Computed values

Q: What does optB88-vdW give for TiSSe [P3m1] (on the lattice of ZrSSe)?
A: The lowest q = 0 optical phonon frequency ν_opt (minus sign if imaginary) is 47.90 cm⁻¹.